Computed values

[SevenNet-0 (machine-learned potential)] tetragonal MnFe₃Se₄ (space group P-42m): polycrystalline shear modulus in the Voigt-Reuss-Hill approximation = 25.52 GPa, polycrystalline Young's modulus (Hill) = 62.77 GPa, ν_H = 0.230, polycrystalline longitudinal sound velocity = 3.515 km/s, transverse acoustic velocity v_T in polycrystalline form = 2.081 km/s, elastic Debye temperature θ_D = 257.4 K